DFT results

compound & space group & case & theory & IP [eV] \\
\hline
ZrSi2O6 & C2/c & (100) face, terminated by 2 O, with Si and O beneath, from the bulk band edges & HSE06 hybrid DFT & 9.64 \\